DFT results

When an ultrathin sheet of Bi2OS2 in P4/nmm (N = 2 layers) is calculated with PET-OMAD-S+D3(BJ) (machine-learned potential), the cleavage energy is 0.92 J/m2.

We ran PBE on Nb2CN(11-20) in P3m1 (slab thickness = 5.0 Å) and found that its work function is 3.90 eV.

When nickel(110) (slab thickness = 3.7 Å) is calculated with PBEsol, the mean distance to the nearest neighbour is 2.318 Å, the distance between the film's outermost nuclei is 2.274 Å and the shortest distance between two atoms is 2.274 Å.

When Se at the As position in GaAlNAs in P3m1 (substitution level 1/9) is calculated with PBE, the density of states within about 0.4 eV of the Fermi level is 0.115 states/eV per atom.